Task: estimate the r2SCAN+rVV10 result for a single N adatom on Au(100).
Answer: shortest distance to an Au atom at the transition state of the lowest-barrier hop 2.01 Å, perpendicular height at the transition state for the most favourable hop, referenced to the clean surface's highest atom 1.09 Å, atoms-in-molecules (AIM) charge at the saddle point of the minimum-barrier hop -0.59 e and absolute Hirshfeld spin moment of the adatom at the saddle point of the easiest hop 0.78 μ_B